Simulation summary

[DFT-HSE06] D03 Fe3Ga, applied [001]–[110] shear of +6.75%: density of states within about 0.2 eV of the Fermi level = 0.322 states/eV per atom
[DFT-r2SCAN] In4AlNSb4 (R3m): volume = 30.2 Å³ per atom
[N12] hexagonal HfCu2 (P6/mmm): density of states within about 0.2 eV of the Fermi level = 0.466 states/eV per atom, mean Fermi velocity = 4.560 10⁵ m/s
[DFT-HSE06] monoclinic PbCdSn2Se4 (P2/m), under uniaxial strain of -0.75% in the [100] direction: energy relative to the unstrained cell = 0.291 meV/atom, uniaxial stress, positive in tension = -0.406 GPa